Relaxed structures from a DFT study of interstitial H near the interface of SiO2 on relaxed Si0.5Ge0.5(001)

They can include metastable forms and reference structures, such as a clean host or a free molecule. Learned potentials proposed many of the starting structures, and made any amorphous part.

A periodic cell (Ge94H9O144Si178, charge +1), relaxed in HSE06:
425
Lattice="11.1006 11.1006 0 -11.1006 11.1006 0 0.0499 0.6202 30.3851" pbc="T T T"
O -0.669 5.558 0.139
O -0.671 16.666 0.145
O -0.144 0.356 0.342
O -0.151 11.461 0.347
O -5.727 9.185 0.423
O 5.374 9.185 0.416
Ge 1.678 7.327 0.487
O -7.556 10.959 0.464
O 3.545 10.958 0.468
Ge -4.455 12.26 0.523
Ge 6.644 12.265 0.519
Ge 1.683 18.424 0.491
Si 4.693 4.794 0.717
Si 4.695 15.894 0.718
Si 0.964 1.471 0.788
Si -4.483 6.304 0.756
Si -1.175 10.275 0.818
Si 9.928 10.275 0.815
Si 0.962 12.573 0.789
Si -4.483 17.405 0.756
Si -1.584 4.462 0.909
Si -1.579 15.564 0.913
Si -5.249 8.304 1.721
Si 5.852 8.308 1.716
Si -8.39 11.429 1.823
Si 2.709 11.434 1.825
Si 2.845 5.747 1.883
Ge 0.1 8.566 1.933
Ge -5.476 14.032 1.914
Ge 5.627 14.034 1.917
Si 2.851 16.847 1.889
Ge 0.104 19.666 1.933
Si 8.234 11.277 2.045
Ge -0.129 3.04 2.091
Si -2.869 11.27 2.054
Ge -0.119 14.146 2.098
Si -2.902 5.657 2.333
Si -2.901 16.76 2.334
Ge -6.873 7.196 3.234
Ge 4.217 7.205 3.221
Si 1.441 4.385 3.292
Si -4.113 9.741 3.3
Si 6.985 9.753 3.289
Si -9.566 9.9 3.297
Si 1.531 9.903 3.295
Ge -6.982 12.704 3.291
Ge 4.119 12.707 3.292
Si 1.458 15.482 3.305
Ge -1.376 7.189 3.36
Ge -1.371 18.289 3.36
Ge -1.504 1.586 3.457
Ge -1.502 12.687 3.452
Si -4.168 15.271 3.538
Si 6.938 15.269 3.543
Ge -5.569 11.182 4.633
Ge 5.536 11.193 4.633
Ge 0.043 0.132 4.688
Si 2.758 2.999 4.693
Ge 0.029 5.719 4.713
Ge 5.505 5.694 4.71
Si -8.245 8.542 4.704
Si 2.85 8.546 4.702
Ge 0.039 11.236 4.688
Si 2.785 14.106 4.716
Ge 0.042 16.824 4.715
Ge 5.515 16.788 4.727
Si -2.737 8.531 4.778
Si 8.372 8.552 4.76
Si -2.777 2.927 4.926
Si -2.778 14.03 4.916
Ge 1.431 1.566 6.097
Si 4.071 4.367 6.095
Ge -4.106 7.074 6.111
Ge 1.453 7.136 6.086
Ge 6.975 7.112 6.075
Si -6.938 9.89 6.115
Si -1.372 9.899 6.124
Si 4.156 9.902 6.105
Si 9.732 9.901 6.129
Ge -4.159 12.557 6.14
Ge 1.435 12.667 6.092
Si 4.118 15.449 6.136
Si -1.365 15.451 6.141
Ge 1.469 18.229 6.097
Si -1.369 4.356 6.153
Ge 6.934 12.56 6.153
Ge -5.627 14.032 7.428
Ge 0.035 2.974 7.512
Si -2.751 5.688 7.527
Si 2.754 5.708 7.513
Ge -5.521 8.522 7.486
Ge 0.03 8.53 7.511
Ge 5.576 8.546 7.482
Si -8.305 11.243 7.497
Si -2.757 11.202 7.53
Si 8.357 11.218 7.529
Si 2.796 11.252 7.499
Ge 0.052 14.09 7.511
Ge 5.548 14.06 7.499
Si 2.78 16.804 7.52
Si -2.722 16.853 7.468
Ge 0.043 19.632 7.507
Si -4.349 15.642 8.652
Si -4.11 4.307 8.89
Si 1.426 4.335 8.903
Ge -1.398 7.11 8.905
Ge 4.12 7.152 8.858
Si -9.649 9.887 8.907
Si -4.108 9.852 8.901
Si 1.455 9.881 8.897
Si 6.99 9.874 8.896
Ge -1.329 12.599 8.862
Ge -6.973 12.657 8.921
Ge 4.142 12.659 8.909
Ge 9.712 12.655 8.895
Si 1.448 15.433 8.91
Ge -1.392 18.226 8.917
Ge 4.16 18.213 8.884
H -3.508 14.715 9.655
Si 2.78 2.985 10.291
Ge 0.005 5.67 10.29
Ge 5.504 5.754 10.286
Si -2.775 8.509 10.292
Si 2.792 8.524 10.297
Si 8.323 8.53 10.285
Ge -5.506 11.238 10.278
Ge 0.067 11.221 10.323
Ge 5.594 11.253 10.287
Si 2.802 14.082 10.297
Si 8.359 14.06 10.281
Ge 0.022 16.773 10.283
Ge 5.57 16.785 10.266
Si 2.807 19.613 10.289
Ge 0.04 22.351 10.298
Si -2.499 13.817 10.525
Si -1.407 9.86 11.65
Si -1.408 20.982 11.642
Si -1.401 4.306 11.684
Ge -4.133 7.093 11.682
Ge 1.445 7.06 11.669
Si -6.923 9.878 11.659
Si 4.184 9.879 11.655
Ge -9.652 12.687 11.708
Ge 1.471 12.683 11.713
Ge 7.014 12.674 11.697
Si -6.954 15.432 11.663
Si 4.159 15.442 11.669
Ge -4.12 18.208 11.678
Ge 1.449 18.171 11.674
Ge -4.111 12.599 11.775
Si -1.328 15.43 11.753
Si -2.776 5.663 13.041
Ge -0.019 8.467 13.001
Si -8.243 11.259 13.032
Si 2.869 11.252 13.043
Si -2.783 16.764 13.05
Ge -0.026 19.581 12.989
Ge 0.028 3.001 13.12
Si 2.784 5.638 13.092
Ge -5.561 8.5 13.087
Ge 5.539 8.504 13.087
Si -2.703 11.188 13.114
Si 8.381 11.238 13.064
Ge 5.606 14.145 13.062
Ge -5.496 14.155 13.071
Si 2.787 16.739 13.092
Ge 0.073 14.08 13.167
Si 1.407 9.875 14.268
Si 1.403 20.98 14.265
Ge -1.382 6.992 14.423
Si -4.068 9.806 14.443
Si 7.039 9.836 14.41
Ge -6.837 12.673 14.432
Ge 4.273 12.676 14.436
Ge -1.38 18.105 14.418
Ge 4.074 7.092 14.476
Ge -1.384 12.661 14.507
Ge 9.709 12.672 14.485
Si -4.152 15.539 14.526
Si 6.947 15.54 14.513
Ge 4.072 18.195 14.478
Si 1.46 4.31 14.567
Si 1.484 15.418 14.595
Si 2.621 8.522 15.739
Si 2.617 19.626 15.736
Si -2.707 8.434 15.793
Ge -5.378 11.231 15.816
Ge 0.109 11.197 15.779
Ge 5.728 11.23 15.814
Si -2.774 14.127 15.825
Si 8.324 14.131 15.816
Si -2.714 19.557 15.772
Ge 0.098 22.309 15.765
Si -8.265 13.964 15.895
Si 2.853 13.96 15.912
Ge 0.056 5.726 15.974
Ge 5.518 5.838 15.968
Ge 0.053 16.833 15.974
Ge 5.522 16.935 15.962
Ge -7.349 10.258 16.868
Ge 3.762 10.251 16.869
Si -0.908 20.509 16.948
Si -0.904 9.399 16.959
Si 2.033 11.944 16.979
Si -9.079 11.95 16.969
Si 0.828 7.745 17.099
Si 0.823 18.855 17.097
Si -3.97 12.657 17.168
Si 7.135 12.659 17.163
Si -6.878 15.357 17.248
Ge -1.272 4.143 17.34
Si -4.143 7.294 17.281
Si 6.962 7.31 17.271
Ge -1.268 15.247 17.342
Si 4.237 15.36 17.257
H -0.285 3.067 17.809
H -0.279 14.172 17.808
O -2.744 12.027 18.088
O 8.362 12.034 18.084
O -3.464 6.167 18.225
O -3.444 17.285 18.205
O -4.716 8.438 18.318
O 6.389 8.446 18.316
H -7.159 9.873 18.328
H 3.951 9.864 18.329
O 3.27 5.067 18.354
Si -5.615 13.73 18.415
Si 5.496 13.729 18.419
O 3.281 16.175 18.358
O -1.303 9.851 18.494
O -1.306 20.953 18.485
O 1.834 11.843 18.634
O -9.278 11.854 18.625
O 1.047 7.65 18.745
O 1.039 18.761 18.743
O -6.787 12.652 18.808
O 4.322 12.655 18.817
Si -2.299 5.443 19.073
Si -2.298 16.551 19.068
Si -2.194 10.996 19.205
Si 8.91 11.001 19.2
O 0.872 5.187 19.517
O 0.88 16.296 19.512
O 2.228 3.006 19.624
Si 2.356 4.585 19.607
O -1.272 6.593 19.596
Si -8.219 12.651 19.557
Si 2.886 12.656 19.561
O 2.224 14.109 19.604
Si 2.361 15.688 19.603
O -1.27 17.692 19.605
Si 0.325 6.68 19.823
Si -4.553 9.079 19.798
Si 6.552 9.087 19.796
O -3.514 10.309 19.843
O 7.59 10.317 19.841
O -4.949 14.207 19.81
O 6.175 14.2 19.81
Si 0.328 17.785 19.822
O -6 9.605 20.325
O 5.105 9.614 20.322
O -1.265 11.762 20.304
O 9.844 11.762 20.299
O -2.994 4.757 20.371
O -3.007 15.861 20.355
O -4.044 7.96 20.868
O 7.06 7.968 20.866
Si -4.441 15.303 20.863
Si 6.67 15.296 20.869
O -5.557 16.468 20.923
O 5.546 16.454 20.928
O 2.963 5.016 21.026
O -7.951 12.123 21.041
O 2.967 16.104 21.028
O 3.893 7.424 21.1
O 3.149 12.145 21.052
O 3.895 18.513 21.102
O 0.657 7.124 21.331
O 0.664 18.227 21.331
Si 4.174 5.906 21.572
Si -6.788 8.902 21.563
Si 4.315 8.912 21.56
Si 4.177 16.995 21.575
Si -0.695 11.4 21.785
Si 10.407 11.398 21.782
O -8.084 9.73 22.022
O 3.02 9.742 22.016
O -1.183 9.884 22.013
O -10.194 11.411 22.037
O 0.906 11.413 22.033
O -1.182 20.983 22.008
Si -8.597 11.256 22.23
Si 2.502 11.265 22.231
O -4.276 14.562 22.273
O 6.829 14.553 22.279
Si -4.277 7.957 22.474
Si 6.825 7.964 22.472
O -5.688 8.723 22.759
O 5.414 8.731 22.756
Si 0.515 6.887 22.919
O -1.36 12.374 22.873
O 9.736 12.37 22.868
Si 0.517 17.988 22.918
O -4.286 6.452 23.038
O -4.285 17.558 23.034
O 4.163 5.791 23.181
O 4.162 16.883 23.185
O -0.114 5.447 23.276
O -3.107 8.688 23.256
O 7.995 8.693 23.258
O -0.115 16.549 23.273
Si -1.574 9.101 23.355
Si -1.572 20.203 23.353
O -0.511 7.934 23.561
O -0.511 19.034 23.558
O 1.934 7.053 23.654
O -8.054 11.745 23.671
O 3.041 11.747 23.676
O 1.935 18.153 23.654
Si -4.599 14.146 23.795
Si 6.503 14.14 23.801
O 5.11 13.348 23.918
O -5.989 13.35 23.914
O -1.364 3.465 24.2
Si -1.874 13.067 24.232
Si 9.226 13.064 24.228
O -1.353 14.566 24.212
O -3.481 13.096 24.286
O 7.618 13.086 24.292
Si 3.182 6.324 24.356
Si 3.182 17.422 24.357
Si -1.036 4.984 24.519
Si -3.98 5.91 24.536
Si -1.034 16.088 24.52
Si -3.981 17.015 24.532
O -1.533 10.01 24.649
O -1.525 21.114 24.645
O -2.382 5.854 24.689
Si -7.098 12.512 24.731
Si 4 12.513 24.734
O -4.591 15.518 24.672
O 6.515 15.512 24.677
O -2.383 16.954 24.685
O 2.738 5.061 25.239
O 2.733 16.163 25.242
O 3.929 7.396 25.296
O 3.93 18.496 25.295
O -8.007 13.582 25.515
O 3.092 13.584 25.517
O -4.602 6.962 25.605
O -1.337 12.359 25.582
O 9.773 12.361 25.578
O -4.602 18.068 25.601
O -6.43 11.525 25.841
O 4.666 11.523 25.843
O -0.24 5.099 25.911
Si -0.978 10.819 25.885
Si 10.131 10.82 25.882
O -0.239 16.216 25.911
O 0.626 10.633 26.022
O 0.633 21.735 26.02
Si 3.143 3.896 26.267
Si -5.935 7.571 26.321
Si 5.166 7.572 26.321
Si 3.141 14.999 26.269
O -5.865 9.129 26.76
O 5.232 9.129 26.764
O -6.524 15.274 26.955
O 4.574 15.277 26.955
Si -6.618 10.525 27.113
Si 4.477 10.524 27.115
O -1.657 10.239 27.236
O 9.451 10.24 27.232
O -8.209 10.294 27.31
O 2.886 10.29 27.31
Si -9.681 10.905 27.411
Si 1.414 10.903 27.412
O 2.119 3.859 27.488
Si -0.508 5.034 27.491
O 2.118 14.959 27.49
Si -0.508 16.136 27.491
O 4.944 6.687 27.657
O -9.757 12.481 27.686
O 1.343 12.48 27.686
O 4.939 17.792 27.659
O -2.009 5.547 27.835
O -2.008 16.647 27.837
O -0.32 14.613 28.049
O -0.317 3.515 28.059
Si -5.964 16.244 28.111
Si 5.134 16.247 28.112
O 0.555 6.039 28.197
O 0.557 17.133 28.205
Si 1.155 2.857 28.274
Si 1.152 13.956 28.272
O -4.417 15.808 28.276
O 6.681 15.814 28.272
O -6.098 11.13 28.543
O 4.996 11.133 28.543
Si -0.963 9.693 28.586
O 0.599 10.159 28.596
Si -0.957 20.793 28.583
O 0.605 21.259 28.593
O -0.91 8.098 28.747
O -0.903 19.198 28.744
Si -3.144 5.397 28.97
Si -3.142 16.495 28.973
Si 0.149 7.044 29.399
Si 0.153 18.144 29.401
O 4.394 4.989 29.542
O 4.394 16.091 29.543
O -3.669 6.793 29.652
H -3.68 13.405 29.677
H 7.411 13.411 29.668
O -3.669 17.89 29.654
O 1.565 2.829 29.83
O -1.782 10.314 29.825
O 9.323 10.311 29.822
O 1.556 13.931 29.829
O -2.536 4.446 30.151
Si -6.051 11.254 30.18
Si 5.049 11.256 30.179
O -2.53 15.546 30.154
H 2.762 8.945 30.355
H 2.766 20.042 30.358

A periodic cell (Ge94H9O144Si178, net moment 1 μB), relaxed in HSE06:
425
Lattice="11.1006 11.1006 0 -11.1006 11.1006 0 0.0499 0.6202 30.3851" pbc="T T T"
O -0.686 5.563 0.131
O -0.676 16.665 0.139
O -0.145 0.357 0.331
O -0.157 11.463 0.344
O -5.733 9.187 0.424
O 5.368 9.186 0.407
Ge 1.67 7.331 0.49
O -7.563 10.96 0.458
O 3.537 10.959 0.469
Ge -4.46 12.264 0.529
Ge 6.633 12.277 0.511
Ge 1.678 18.427 0.495
Si 4.689 4.797 0.719
Si 4.689 15.898 0.722
Si 0.961 1.472 0.786
Si -4.489 6.308 0.757
Si -1.181 10.278 0.822
Si 9.925 10.279 0.812
Si 0.955 12.573 0.793
Si -4.487 17.408 0.758
Si -1.594 4.464 0.907
Si -1.583 15.566 0.916
Si -5.253 8.307 1.724
Si 5.844 8.313 1.713
Si -8.393 11.432 1.823
Si 2.702 11.435 1.829
Si 2.839 5.751 1.881
Ge 0.093 8.57 1.939
Ge -5.481 14.036 1.919
Ge 5.617 14.038 1.921
Si 2.846 16.849 1.893
Ge 0.098 19.67 1.934
Si 8.229 11.292 2.03
Ge -0.14 3.043 2.081
Si -2.873 11.274 2.058
Ge -0.125 14.147 2.101
Si -2.908 5.661 2.334
Si -2.905 16.762 2.334
Ge -6.878 7.198 3.237
Ge 4.214 7.207 3.22
Si 1.427 4.387 3.279
Si -4.12 9.745 3.303
Si 6.981 9.77 3.272
Si -9.57 9.903 3.297
Si 1.525 9.907 3.301
Ge -6.988 12.706 3.292
Ge 4.11 12.71 3.297
Si 1.45 15.486 3.31
Ge -1.383 7.192 3.366
Ge -1.377 18.294 3.362
Ge -1.509 1.589 3.453
Ge -1.509 12.691 3.46
Si -4.172 15.276 3.542
Si 6.932 15.272 3.545
Ge -5.57 11.188 4.637
Ge 5.532 11.194 4.631
Ge 0.039 0.136 4.689
Si 2.742 3.007 4.678
Ge 0.026 5.721 4.713
Ge 5.5 5.7 4.714
Si -8.251 8.544 4.707
Si 2.847 8.548 4.703
Si 8.363 8.573 4.741
Ge 0.034 11.24 4.696
Si 2.775 14.108 4.722
Ge 0.03 16.823 4.721
Ge 5.511 16.79 4.732
Si -2.741 8.537 4.783
Si -2.78 2.929 4.925
Si -2.786 14.033 4.924
Ge 1.43 1.569 6.093
Si 4.056 4.364 6.081
Ge -4.11 7.078 6.115
Ge 1.451 7.135 6.09
Ge 6.98 7.133 6.056
Si -6.941 9.893 6.115
Si -1.379 9.907 6.134
Si 4.154 9.903 6.107
Si 9.728 9.902 6.125
Ge 1.423 12.675 6.104
Si 4.112 15.451 6.139
Ge 1.462 18.229 6.099
Si -1.371 4.357 6.154
Ge -4.171 12.564 6.152
Ge 6.931 12.561 6.153
Si -1.38 15.46 6.153
Ge -5.646 14.056 7.41
Si -2.765 16.863 7.449
Ge 0.035 2.975 7.512
Si -2.752 5.691 7.528
Si 2.759 5.709 7.512
Ge -5.523 8.529 7.491
Ge 0.031 8.535 7.512
Ge 5.572 8.541 7.48
Si -8.308 11.247 7.498
Si -2.755 11.219 7.542
Si 8.354 11.215 7.529
Si 2.792 11.252 7.499
Ge 0.028 14.087 7.525
Ge 5.544 14.06 7.5
Si 2.772 16.803 7.524
Ge 0.03 19.625 7.512
Si -4.366 15.642 8.613
Si -4.112 4.308 8.89
Si 1.429 4.335 8.901
Ge -1.398 7.113 8.906
Ge 4.123 7.146 8.868
Si -9.653 9.883 8.903
Si -4.109 9.861 8.904
Si 1.462 9.877 8.903
Si 6.988 9.868 8.895
Ge -1.329 12.596 8.9
Ge -6.965 12.662 8.908
Ge 4.138 12.659 8.91
Ge 9.712 12.653 8.893
Si 1.437 15.432 8.912
Ge -1.408 18.206 8.906
Ge 4.156 18.214 8.884
H -3.439 14.722 9.602
Si 2.788 2.983 10.287
Ge 0.008 5.671 10.288
Ge 5.511 5.737 10.254
Si -2.774 8.514 10.292
Si 2.796 8.523 10.291
Si 8.321 8.518 10.282
Ge 0.074 11.215 10.315
Ge 5.593 11.249 10.285
Ge -5.501 11.252 10.283
Si 2.796 14.08 10.298
Si 8.359 14.059 10.28
Ge 0.005 16.761 10.291
Ge 5.568 16.786 10.267
Si 2.805 19.612 10.292
Ge 0.04 22.347 10.297
Si -2.468 13.795 10.576
Si -1.405 9.865 11.65
Si -1.409 20.974 11.636
Si -1.399 4.305 11.681
Ge -4.132 7.095 11.68
Ge 1.45 7.061 11.667
Si -6.917 9.88 11.654
Si 4.185 9.874 11.655
Ge -9.647 12.685 11.701
Ge 1.466 12.681 11.717
Ge 7.014 12.67 11.694
Si -6.942 15.432 11.654
Si 4.156 15.44 11.668
Ge -4.121 18.183 11.666
Ge 1.445 18.162 11.669
Ge -4.089 12.592 11.783
Si -1.313 15.396 11.773
Si -2.774 5.662 13.038
Ge -0.018 8.467 12.996
Si 2.872 11.25 13.04
Si -8.24 11.257 13.03
Si -2.771 16.751 13.043
Ge -0.025 19.575 12.987
Ge 0.032 2.998 13.115
Si 2.791 5.632 13.083
Ge -5.557 8.502 13.089
Ge 5.548 8.491 13.075
Si -2.708 11.181 13.12
Si 8.383 11.232 13.059
Ge -5.489 14.146 13.061
Ge 5.607 14.142 13.059
Si 2.787 16.737 13.096
Ge 0.095 14.09 13.185
Si 1.409 9.873 14.268
Si 1.404 20.977 14.26
Ge -1.377 6.99 14.421
Si 7.042 9.827 14.405
Ge -6.831 12.672 14.428
Ge 4.277 12.672 14.435
Ge -1.378 18.096 14.416
Ge 4.078 7.088 14.468
Si -4.058 9.793 14.455
Ge -1.378 12.66 14.497
Ge 9.711 12.668 14.478
Si -4.149 15.534 14.519
Si 6.95 15.537 14.509
Ge 4.074 18.195 14.475
Si 1.465 4.307 14.561
Si 1.508 15.412 14.615
Si 2.625 8.517 15.734
Si 2.618 19.625 15.734
Si -2.7 8.422 15.804
Ge -5.375 11.224 15.815
Ge 0.111 11.198 15.779
Ge 5.734 11.223 15.809
Si -2.771 14.122 15.819
Si 8.326 14.127 15.81
Si -2.708 19.552 15.771
Ge 0.101 22.306 15.76
Si -8.262 13.96 15.891
Si 2.873 13.957 15.926
Ge 0.061 5.722 15.969
Ge 5.522 5.834 15.962
Ge 0.064 16.829 15.974
Ge 5.526 16.933 15.959
Ge 3.767 10.246 16.864
Ge -7.349 10.257 16.867
Si -0.904 20.507 16.945
Si -0.896 9.396 16.959
Si -9.079 11.95 16.967
Si 2.04 11.94 16.979
Si 0.834 7.741 17.096
Si 0.825 18.854 17.094
Si -3.967 12.654 17.163
Si 7.139 12.654 17.158
Si -6.877 15.355 17.243
Ge -1.27 4.141 17.334
Si -4.137 7.283 17.285
Si 6.962 7.307 17.267
Ge -1.267 15.245 17.335
Si 4.253 15.358 17.265
H -0.285 3.065 17.811
H -0.281 14.172 17.816
O -2.748 12.023 18.093
O 8.367 12.033 18.084
O -3.474 6.154 18.24
O -3.446 17.286 18.21
O -4.713 8.429 18.322
O 6.391 8.444 18.316
H -7.165 9.871 18.329
H 3.957 9.86 18.325
O 3.27 5.058 18.357
Si -5.613 13.729 18.407
Si 5.509 13.728 18.424
O 3.293 16.173 18.366
O -1.296 9.849 18.496
O -1.299 20.953 18.485
O 1.844 11.838 18.638
O -9.279 11.856 18.625
O 1.052 7.643 18.745
O 1.042 18.761 18.744
O -6.785 12.652 18.808
O 4.333 12.655 18.827
Si -2.296 5.435 19.073
Si -2.295 16.546 19.062
Si -2.191 10.991 19.203
Si 8.916 11 19.197
O 0.872 5.182 19.525
O 0.887 16.296 19.515
O 2.23 3.002 19.643
Si 2.357 4.58 19.609
O -1.271 6.589 19.593
Si -8.217 12.648 19.556
Si 2.894 12.655 19.561
O 2.228 14.107 19.608
Si 2.368 15.685 19.604
O -1.267 17.686 19.606
Si 0.326 6.676 19.82
Si -4.547 9.071 19.799
Si 6.558 9.086 19.793
O -3.507 10.299 19.848
O 7.597 10.315 19.842
O -4.95 14.207 19.806
O 6.194 14.186 19.818
Si 0.33 17.784 19.819
O -5.993 9.6 20.329
O 5.113 9.616 20.325
O -1.263 11.759 20.305
O 9.848 11.762 20.3
O -2.983 4.752 20.38
O -3.003 15.858 20.353
O -4.042 7.953 20.872
O 7.064 7.969 20.867
Si -4.438 15.302 20.856
Si 6.682 15.288 20.873
O 5.552 16.441 20.932
O -5.554 16.469 20.92
O 2.965 5.02 21.027
O -7.945 12.111 21.038
O 2.971 16.099 21.033
O 3.9 7.426 21.102
O 3.153 12.146 21.055
O 3.907 18.506 21.109
O 0.652 7.126 21.33
O 0.663 18.228 21.329
Si 4.179 5.906 21.57
Si -6.78 8.897 21.567
Si 4.322 8.914 21.561
Si 4.184 16.986 21.578
Si -0.692 11.398 21.783
Si 10.412 11.398 21.78
O -8.078 9.722 22.027
O 3.027 9.742 22.02
O -1.186 9.885 22.018
O -10.189 11.404 22.037
O 0.909 11.407 22.033
O -1.183 20.985 22.009
Si -8.592 11.25 22.229
Si 2.505 11.265 22.231
O 6.839 14.55 22.287
O -4.278 14.562 22.269
Si -4.274 7.95 22.476
Si 6.829 7.963 22.471
O -5.681 8.723 22.764
O 5.421 8.733 22.758
Si 0.516 6.89 22.918
O -1.352 12.377 22.872
O 9.748 12.375 22.869
Si 0.519 17.99 22.916
O -4.29 6.446 23.043
O -4.284 17.558 23.034
O 4.169 5.789 23.181
O 4.165 16.874 23.189
O -0.118 5.453 23.277
O -3.099 8.672 23.26
O 8 8.687 23.26
O -0.115 16.553 23.276
Si -1.571 9.1 23.36
Si -1.568 20.204 23.353
O 1.939 7.048 23.647
O -0.498 7.943 23.569
O 1.939 18.152 23.649
O -0.503 19.04 23.561
O -8.05 11.743 23.669
O 3.04 11.749 23.677
Si -4.598 14.146 23.79
Si 6.51 14.135 23.805
O 5.116 13.344 23.92
O -5.988 13.351 23.913
O -1.365 3.469 24.202
Si -1.872 13.069 24.228
Si 9.233 13.064 24.229
O -1.359 14.571 24.208
O -3.481 13.094 24.279
O 7.624 13.08 24.295
Si 3.186 6.321 24.352
Si 3.183 17.421 24.356
Si -1.037 4.987 24.522
Si -3.982 5.907 24.541
Si -1.035 16.091 24.521
Si -3.981 17.016 24.532
O -1.526 21.119 24.644
O -2.383 5.858 24.692
O -1.543 10.014 24.653
Si -7.096 12.512 24.73
Si 4 12.513 24.735
O -4.586 15.517 24.671
O 6.519 15.506 24.684
O -2.383 16.959 24.687
O 2.74 5.058 25.235
O 2.728 16.166 25.245
O 3.928 7.395 25.294
O 3.93 18.497 25.291
O -8.006 13.581 25.513
O 3.093 13.588 25.514
O -4.605 6.959 25.609
O -1.336 12.364 25.58
O 9.782 12.364 25.578
O -4.604 18.068 25.6
O -6.427 11.526 25.841
O 4.663 11.523 25.844
O -0.241 5.103 25.912
Si -0.982 10.823 25.887
Si 10.134 10.821 25.882
O -0.241 16.213 25.913
O 0.621 10.633 26.02
O 0.636 21.732 26.017
Si 3.143 3.895 26.266
Si -5.938 7.572 26.322
Si 5.164 7.572 26.321
Si 3.138 15.001 26.27
O -5.865 9.131 26.758
O 5.229 9.129 26.763
O -6.526 15.274 26.955
O 4.571 15.281 26.955
Si -6.616 10.527 27.115
Si 4.472 10.524 27.116
O -1.662 10.249 27.238
O 9.453 10.24 27.229
O -8.207 10.297 27.308
O 2.881 10.287 27.304
Si -9.681 10.906 27.409
Si 1.41 10.903 27.41
O 2.115 3.859 27.483
Si -0.512 5.038 27.493
O 2.116 14.958 27.491
Si -0.511 16.136 27.493
O 4.941 6.687 27.655
O -9.762 12.483 27.679
O 1.342 12.481 27.68
O 4.929 17.795 27.66
O -2.013 5.55 27.833
O -2.012 16.647 27.836
O -0.322 14.612 28.049
O -0.32 3.517 28.057
Si -5.966 16.244 28.113
Si 5.129 16.252 28.113
O 0.552 6.042 28.198
O 0.556 17.133 28.204
Si 1.152 2.857 28.273
Si 1.149 13.955 28.274
O -4.418 15.81 28.273
O 6.678 15.822 28.263
O -6.097 11.131 28.544
O 4.986 11.136 28.542
Si -0.967 9.697 28.588
O 0.594 10.164 28.594
Si -0.955 20.792 28.582
O 0.606 21.259 28.59
O -0.913 8.102 28.737
O -0.901 19.197 28.737
Si -3.15 5.404 28.968
Si -3.144 16.496 28.975
Si 0.143 7.049 29.399
Si 0.153 18.145 29.402
O 4.392 4.989 29.541
O 4.391 16.092 29.544
O -3.677 6.798 29.649
H 7.379 13.426 29.649
H -3.687 13.403 29.677
O -3.673 17.892 29.652
O 1.566 2.828 29.825
O -1.787 10.315 29.827
O 9.322 10.312 29.818
O 1.553 13.928 29.829
O -2.547 4.449 30.147
Si -6.054 11.257 30.184
Si 5.041 11.26 30.181
O -2.533 15.547 30.154
H 2.748 8.949 30.348
H 2.762 20.04 30.353
